We ran rev-vdW-DF2 on the step NH$_3$* + Cl* → NH$_2$* + HCl* on Mo(321) with a preadsorbed Cl coverage of 7.2 nm⁻² (slab cell with a surface area of 1.11 nm²) (remark: the barrier may be too high, as the path starts above the reactants' lowest state; the layer rearranges into a higher form than its reference, and a lower one may exist) and found that its N-H distance in the transition state (breaking bond) is 1.88 Å, its H-Cl distance in the transition state (forming bond) is 1.35 Å, its magnitude of the transition state's imaginary frequency (rigid slab) is 81 cm-1, its net Bader charge on the adsorbate in the transition state is -0.48 e and its zero-point correction to the forward barrier is -0.14 eV.